ZrSi₂ (P6₄22); r2SCAN meta-GGA; incompressibility: 136 GPa
Mg6PtAg5 (Cmmm); r2SCAN meta-GGA; volume: 17.6 Å3/atom
Hf₃In₄ (P4/mbm); DFT (PBEsol); total magnetic moment per atom: 0.00 μB per atom
Ti₁₅VS₃₂ (C2/m); r2SCANh; volume: 19.6 Å3/atom
LiGdCu₂As₂ (P3̄m1); r2SCAN meta-GGA; formation energy: -0.82 eV atom⁻¹
gamma-LiFeO₂; r2SCAN+U; total magnetic moment per atom: 0.00 μB per atom
NiC₂O₄ (P2₁/c); r2SCAN+rVV10; incompressibility: 79 GPa
Gd₅Y₃O₁₂ (I2₁2₁2₁); HSE06 hybrid DFT; theoretical direct gap E_g^dir: 5.36 eV
Tl2Mn2O7 (Fd-3m), interstitial He; r2SCAN meta-GGA; binding energy (BE) of one additional He atom: -1.44 eV; excess volume of the cell with one added He atom over the pristine cell: 3.4 Å³; change in the cell's net magnetic moment due to a single helium interstitial: 0.00 μB
CaSiTeO₆ (P312); HSE06 hybrid DFT; theoretical direct gap E_g^dir: 5.74 eV; theoretical E_g^SOC: 5.47 eV
CuNi₇Ta₁₆O₄₈ (P1̄); r2SCAN+U; theoretical bandgap energy: 0.97 eV
ErFe₂Si₂ (I4/mmm); r2SCAN meta-GGA; incompressibility: 133 GPa
Bi₃SbS₆ (P2₁/m); r2SCAN meta-GGA; theoretical bandgap energy: 1.19 eV
fergusonite LuTaO₄ (C2/c), Taᵢ; r2SCAN, against HSE06's band edges; donor ionisation energy (E_C − E_D): 1.29 eV; acceptor CTL w.r.t. VBM: 4.63 eV; deepest defect energy level (above the VBM or below the CBM, whichever is closer): 2.84 eV
ZnBe₃Te₄ (I4̄2m); r2SCAN meta-GGA; volume: 24.1 Å3/atom
HgNb₂O₆ (Pbcn); r2SCAN meta-GGA; incompressibility: 128 GPa
ordered InSb₀.₂₅As₀.₇₅ (P4̄3m), Naᵢ; a hydrogen-like model (on r2SCAN+rVV10's band mass) (remark: a hydrogen-like estimate); donor ionisation energy (E_C − E_D): 0.00 eV; deepest defect energy level (above the VBM or below the CBM, whichever is closer): 0.00 eV
LuMnSn₂ (Pbam); r2SCAN meta-GGA; formation energy: -0.41 eV atom⁻¹
KVOF₄ (P2₁/c), (1 0 1̄) surface plane; r2SCAN meta-GGA; specific surface energy: 0.16 J m⁻²
Fe₂Rh (Cmcm), (0 0 1) surface plane; r2SCAN meta-GGA; specific surface energy: 2.33 J m⁻²
chalcopyrite CdSiAs₂; evGW0; theoretical bandgap energy: 1.61 eV [expt.: band gap 1.55 eV (chalcopyrite, 298 K, direct)]
Ca2Cu3Ge5 (Ibam), (021) surface; r2SCAN meta-GGA; specific surface energy: 0.84 J m⁻²
Fe₅Co₆Al (Immm), (1 0 0) surface plane; r2SCAN meta-GGA; specific surface energy: 2.66 J m⁻²
K₄ZrSe₄ (P4₂/nmc); r2SCAN+rVV10; density ρ: 3.03 g/cm3; energy relative to the most stable decomposition products: 6 meV per atom; E_coh per atom: 3.78 eV atom⁻¹